DFT results

| formula | system | method | Hirshfeld (stockholder) charge of iridium in the product [e] |
|---|---|---|---|
| the gas-phase oxidative addition Ir(CH2CHCH2)(CO)3 + CH4 → IrH(CH2CHCH2)(CH3)(CO)3 | - | ωB97X-D3(BJ) | 0.12 |
| gas-phase Ir(hfac)(CO) + H2O oxidative addition yielding IrH(hfac)(OH)(CO) | hfac: hexafluoroacetylacetonate | ωB97X-D3(BJ) | 0.30 |